First-principles data

RuPtCu2Al8 (C222), neutral Al vacancy (next to 11 Al, 2 Cu, 1 Pt and 1 Ru), 36-atom cell; DFT-PBEsol; mean outward shift of the defect site's first shell of neighbours: -0.020 Å; largest shift of a host atom: 0.261 Å
CoPt (R-3m, #166), (11-20) surface plane, film thickness 9.3 Å; DFT (LDA); work function: 5.10 eV